First-principles data

When 3-fold coordinated vacancy in 4.9-nm-thick HfO2 on 3.38-nm-thick SiO2 is calculated with HSE06, the binding energy E_bind is 0.000 eV.